First-principles data

PBEsol predicts that Y2CdZrO6 (space group P2_1/c) has a CBM effective mass of 0.50 m_0.
r2SCAN+rVV10 predicts that Bi2In4SeTe8 (space group Cm) (remark: doubtful: the gap is so narrow that the bands may be inverted) has a CBM effective mass of 0.18 m_0.
PBEsol gives matlockite-type BaFI a CBM effective mass of 0.46 m_0.
optB88-vdW gives Li3AsO4 (space group Pmn2_1) (-1.2% uniaxial strain along [001]) a CBM effective mass of 0.62 m_0.
PBEsol predicts that Mg2SSe (space group P3m1) has a CBM effective mass of 0.22 m_0.
WC predicts that Al5As2Sb3 (space group I-4m2) has a CBM effective mass of 0.12 m_0.
PBE predicts that YTaO4 (space group P-4m2) (at 3 GPa) (remark: doubtful) has a CBM effective mass of 0.67 m_0.
PBEsol gives Ag2InGaO4 (space group P2/m) a CBM effective mass of 0.31 m_0.
PBEsol predicts that Ba2SrZr3O9 (space group Amm2) (on the lattice of Ba2SrTi3O9) has a CBM effective mass of 0.48 m_0.
LDA gives Cs4WTeO6 (space group P3) (remark: doubtful) a CBM effective mass of 3.57 m_0.
r2SCAN gives quartz-type BeF2 (space group P3_121) (+2.25% shear strain between [11-20] and [0001]) a CBM effective mass of 0.64 m_0.
SCAN predicts that PbSi2N4 (space group Cc) has a CBM effective mass of 0.25 m_0.